Calculated properties

* a free-standing (-111) film of 5 cation layers cut from monoclinic (P21/c) Hf0.5Zr0.5O2, Hf and Zr in alternate planes, with 1 × (O replaced by 2 F) on each face per 44 Å² cell: r2SCAN+rVV10 (remark: not checked against measurements) interlayer relaxation between cation layers 1 and 2 relative to the bulk (numbered from the surface with the higher vacuum level) -0.7 %, interlayer relaxation between cation layers 2 and 3 relative to the bulk (numbered from the surface with the higher vacuum level) 0.0 %, interlayer relaxation between cation layers 3 and 4 relative to the bulk (numbered from the surface with the higher vacuum level) 0.1 %, interlayer relaxation between cation layers 4 and 5 relative to the bulk (numbered from the surface with the higher vacuum level) -0.3 %
* transition state of the gas-phase ligand exchange SiH3N(CH3)2 + Al(C2H5)3 → SiH3CH2CH3 + Al(N(CH3)2)(C2H5)2, singlet path: ωB97X-D3(BJ) length of the breaking Si–N bond 1.97 angstrom, MBO of the breaking Si–N bond 0.61, length of the breaking Al–C bond 2.20 angstrom, MBO of the breaking Al–C bond 0.45, forming Si–C bond length 2.13 angstrom, Mayer bond index for the forming Si-C bond 0.67
* clean NiSi(010) facet (space group No. 62 in the Pnma setting, shortest lattice vector b), reaction Ru(tmm)(CO)3 → Ru(tmm)(CO)2* + CO* (Ru(tmm)(CO)3 = tricarbonyl(trimethylenemethane)ruthenium) at a full inhibitor layer of aniline (bound by aniline → C6H6N* + H*; 2.7 per nm²), 1.13 nm² cell: rev-vdW-DF2//r2SCAN+rVV10 (remark: not checked against measurements; the slab has a lower form) E(adsorbed products) − E(separated reactants) 0.44 eV
* bare amorphous InGaZnO4, surface O atom (bonded to O, Zn and In; 2.6 Å below the adsorbate-free surface's top heavy atom) beside reacted F2 (split into F (on Ga and Zn) and F (on Zn)), coverage 0.86 per nm²: r2SCAN+rVV10 (remark: one small patch, and a learned potential made the glass; other products may be lower) interatomic distance between bonded O atoms 1.49 angstrom, oxygen–zinc bond length 2.05 angstrom, oxygen–indium bond length 2.08 angstrom
* ZnEt2 adsorbed on hydroxylated bixbyite Y2O3(111), with 3.1 bridging OH per nm², coverage 0.52 per nm², intact: HSE06-D3//r2SCAN+rVV10 (remark: not checked against measurements) adsorption energy, negative when adsorption is favourable -1.58 eV
* amorphous In-Zn mixed oxide with a molar In-to-Zn ratio of 1:1, In atom (neighbours O at 2.11, 2.15, 2.26, 2.31 and 2.38 Å; nearest metal Zn at 2.92 Å; 5.19 Å from the defect) with the most spin in its sphere at an O vacancy holding one H (charge 0; as H on metal; the missing O was bonded to 2 In and 2 Zn; nearest metals In at 2.0 Å, Zn at 2.1 Å, In at 2.2 Å, Zn at 2.3 Å and Zn at 3.0 Å): r2SCAN meta-GGA (remark: not checked against measurements; a learned potential made the glass; it may ionize in a larger cell; this method's Ga and In couplings were 30 to 70% too small in two measured radicals; the isotropic part lacks core polarization; this form is never the stable one in HSE06) ¹¹⁵In hyperfine tensor average (A<sub>xx</sub> + A<sub>yy</sub> + A<sub>zz</sub>)/3 1910 MHz, ¹¹⁵In hyperfine interaction along the principal axis of weakest coupling 1840 MHz, ¹¹⁵In hyperfine interaction along the principal axis of second-strongest coupling 1846 MHz, A<sub>max</sub>(¹¹⁵In) (hyperfine principal value of largest magnitude) 2043 MHz
* β-Si<sub>3</sub>N<sub>4</sub>(0001) bearing 6.0 NH<sub>2</sub> groups and 6.0 NH groups per nm², reaction N-H* + SiMe3Cl → N-SiMe2Cl* + CH4 (first ligand exchange), 1.50 nm² cell: transition-state theory on rev-vdW-DF2//r2SCAN+rVV10 (remark: r2SCAN+rVV10 missed its lab check on barriers; a higher saddle may lie on the way) log₁₀ of the first-order rate constant for reaction from the adsorbed state, in s⁻¹, at 300 °C -7.9, log₁₀ of the first-order rate constant for reaction from the adsorbed state, in s⁻¹, at 400 °C -5.1
* 3C-SiC (F-43m), Ni on C's site, neutral: r2SCAN + T-matrix and Boltzmann transport (remark: this method missed its lab check; may not be converged in the phonon mesh) k<sub>L</sub> (300 K, defect conc. 1e17 cm⁻³) 497 W/(m K), phonon heat conductivity for 1 × 10¹⁸ defects per cubic centimetre at 300 K 453 W/(m K), κ<sub>L</sub> at 300 K with 1 × 10¹⁹ defects/cm³ 322 W/(m K), κ<sub>ph</sub> (T = 300 K, N<sub>def</sub> = 1 × 10²⁰ cm⁻³) 142 W/(m K)